Calculated properties

* TaIr8 intermetallic in I4/mmm, (100) surface plane, 8.2 Å thick layer: DFT-PBEsol density of states N(E) averaged over approximately EF ± 0.2 eV 1.208 states/eV per atom
* Ag2SiSeTe2 in Cmc21, (010) surface, 11.1 Å film: DFT (LDA) electron affinity (EA) 4.50 eV
* Nb3Mo13 intermetallic in Pm-3m: MACE-MPA-0 (machine-learned potential) formation enthalpy -0.06 eV/atom
* gold copper gallium oxide (AuCuGa2O4) in P-6m2, (11-20) surface plane, 7.5 Å thick layer: hybrid DFT (HSE06) electron affinity (EA) 3.71 eV
* RuRh2Al3 intermetallic in P4/mmm, neutral Ru_Al (14-fold site), 24-atom simulation cell: DFT-PBEsol density of states N(E) averaged over approximately EF ± 0.4 eV 0.438 states/eV per atom
* HfTeSe4 in C2/m, sheet, 1 layer: r2SCAN+D3(BJ) (remark: doubtful) CBM effective mass 0.17 m_e
* Ti2VMoC4 in R3m: MACE-MPA-0 (machine-learned potential) elastic constant C44 227.7 GPa, Hill-averaged Poisson ratio 0.235, speed of sound (longitudinal, polycrystalline) 9.643 km s⁻¹, isotropic aggregate VS 5.674 km s⁻¹, Debye temperature ΘD from the average sound velocity 870.9 K
* cobalt distannide (CoSn2) in I4/mcm, Ti_Co, substituted fraction x = 1/8: DFT-PBEsol density of states N(E) averaged over approximately EF ± 0.4 eV 0.612 states/eV per atom
* YAu, (100) film, about 11 Å thick: hybrid DFT (HSE06) density of states N(E) averaged over approximately EF ± 0.2 eV 0.560 states/eV per atom
* Ru3Rh2CoAl6 intermetallic in Immm, (001) surface plane, 6.3 Å thick layer: DFT (r2SCAN) density of states N(E) averaged over approximately EF ± 0.2 eV 0.514 states/eV per atom
* SrSiVBiO8 in P3: DFT-PBEsol (remark: doubtful) calculated bandgap 1.31 eV
* vanadium antimonide (V5Sb4) in I4/m, (110) surface plane, 13.8 Å thick layer: r2SCAN+D3(BJ)+SOC density of states N(E) averaged over approximately EF ± 0.2 eV 0.692 states/eV per atom